Computed values

tetragonal IrZr2 in I4/mcm, #140, +0.5% (001) biaxial strain
functional: r2SCAN
density of states within about 0.2 eV of the Fermi energy: 0.998 states/eV per atom
E_strained − E_unstrained: 1.002 meV per atom
average in-plane stress (tensile positive): 1.506 GPa

cubic SnAuAg2 in F-43m, #216
functional: optB88-vdW
density of states within about 0.2 eV of the Fermi energy: 0.228 states/eV per atom
mean carrier speed at the Fermi energy: 10.44 10⁵ m/s

hexagonal VSSe in P-6m2, #187, +2% biaxial (0001) strain at constant perpendicular cell length
functional: LDA (VWN)
density of states within about 0.2 eV of the Fermi energy: 0.863 states/eV per atom
spin polarisation in the vicinity of the Fermi level: -16.85 %
maximum atom-resolved spin moment: 0.443 Bohr magnetons

tetragonal Cd4La in I4/mmm, #139
functional: LDA
density of states within about 0.2 eV of the Fermi energy: 0.727 states/eV per atom

trigonal GePbCSn in P3m1, #156
functional: rev-vdW-DF2
density of states within about 0.2 eV of the Fermi energy: 0.285 states/eV per atom

hexagonal VHI in P63/mmc, #194
functional: PBEsol
density of states within about 0.2 eV of the Fermi energy: 1.243 states/eV per atom
spin polarisation in the vicinity of the Fermi level: 100 %
maximum atom-resolved spin moment: 2.489 Bohr magnetons

hexagonal NbTiN2 in P-6m2, #187, at p = 4 GPa
functional: LDA+SOC
density of states within about 0.2 eV of the Fermi energy: 0.456 states/eV per atom
mean carrier speed at the Fermi energy: 3.688 10⁵ m/s

rhombohedral CSi7 in R3, #146, -1.5% [11-20] uniaxial strain, lateral dimensions fixed
functional: PBEsol
density of states within about 0.2 eV of the Fermi energy: 0.148 states/eV per atom
E_strained − E_unstrained: 2.126 meV per atom
longitudinal stress in uniaxial tension (+) or compression (−): -2.919 GPa

trigonal TaNbC in P3m1, #156
functional: WC
density of states within about 0.2 eV of the Fermi energy: 0.302 states/eV per atom
mean carrier speed at the Fermi energy: 3.202 10⁵ m/s

NbMoSSe3 in P3m1, +0.5% biaxial strain in the (0001) plane
functional: rev-vdW-DF2
density of states within about 0.2 eV of the Fermi energy: 0.468 states/eV per atom
E_strained − E_unstrained: 0.577 meV per atom
average in-plane stress (tensile positive): 1.034 GPa

B2 IrAl in Pm-3m
functional: AM05
remark: doubtful
density of states within about 0.2 eV of the Fermi energy: 0.261 states/eV per atom

orthorhombic NbTaO4 in Cmmm, #65, at p = 4 GPa
functional: PBE
density of states within about 0.2 eV of the Fermi energy: 0.472 states/eV per atom